DFT results

With r²SCAN, we obtain for Cd3Co3Sc4 in No. 123 a maximum local moment m_max of 1.33 μB, a magnetization of 0.00 T, an abs(P(E_F)) of 0.00 % and an energy gain of the FM state over the most stable alternative spin configuration of -8 meV per magnetic atom.
Calculations on Al3CoO6 in No. 7 with r²SCAN yield a cell volume per atom of 8.5 Å3/atom.
Calculations on NiMn in No. 74 with r²SCAN, from the Fermi surface yield a ⟨ħω_p⟩ of 2.62 eV.
Calculations on the (012) surface of Zr3Ti2Si3 in Fmm2 with r²SCAN yield a surface energy σ of 1.94 J/m2.
Calculations on OsLa4 in No. 141 with DFT-LDA yield an enthalpy of formation of -0.07 eV atom⁻¹.
Calculations on LiCd2Al5Te10 in P1 with r²SCAN+rVV10 yield a theoretical density of 4.78 g/cm^3, an E_compound − E_competing phases of 6 meV atom⁻¹ and a cohesive energy of 3.28 eV atom⁻¹.
Calculations on a (110) slab of Be3Cu2Rh in No. 123 with r²SCAN yield a surface energy σ of 2.03 J/m2.
Calculations on a (10-10) slab of ZnMg4Ca in No. 187 with RPBE (remark: on the CaMg side of (10−10), next to Ca and Mg) yield a RPBE activation energy for N2* dissociation of 0.37 eV.
With r²SCAN, we obtain for InNi2Co11 in No. 129 a theoretical density of 8.77 g/cm^3, an E_compound − E_competing phases of 65 meV atom⁻¹, a cohesive energy of 4.52 eV atom⁻¹ and a total density of states (TDOS) at E_F of 0.66 per eV per atom.
With r²SCAN, we obtain for Bi2Gd3O8 in No. 8 a theoretical density of 8.34 g/cm^3, an E_compound − E_competing phases of 98 meV atom⁻¹ and a cohesive energy of 5.62 eV atom⁻¹.
With r²SCAN+rVV10, we obtain for the (101) surface of K2PdHg2 in Cmce a vacuum work function of 2.38 eV.
With r²SCAN, we obtain for magnesium selenide (MgSe) in No. 65 an ionisation energy of a hydrogen-like donor of 24.6 meV, a donor Bohr radius of 19.4 Å and a static dielectric constant for point-charge screening of 14.9.
With r²SCAN, we obtain for Ru5Ni7La4Sr2 in No. 12 a theoretical density of 8.70 g/cm^3, an E_compound − E_competing phases of 82 meV atom⁻¹, a cohesive energy of 4.74 eV atom⁻¹ and a total density of states (TDOS) at E_F of 0.64 per eV per atom.
Calculations on TlNi14Nb4Te2 in No. 139 with r²SCAN yield an enthalpy of formation of -0.24 eV atom⁻¹.
Calculations on Cr2CuKO4 in No. 164 with r²SCAN+U yield a net magnetic moment μ of 0.00 μB per atom.
With r²SCAN+rVV10, we obtain for the (0001) surface of CdIn4As4Te in P-3m1 a vacuum work function of 6.19 eV.